DFT results

r2SCAN gives a C vacancy with 4 N in place of 4 Si beside it near the interface of SiO2 on the polar faces of 4H-SiC (Si-face (0001) 4H-SiC under study at interface 1 with SiO2, defect depth 3.8 Å in the 4H-SiC) (remark: one site in one model; shallow levels aren't counted; includes a wider rearrangement of the stack) a lowest-formation-energy charge state with the Fermi level at the valence band edge of 4H-SiC of 3 e and a lowest-formation-energy charge state at the 4H-SiC conduction band minimum of 0.00 e.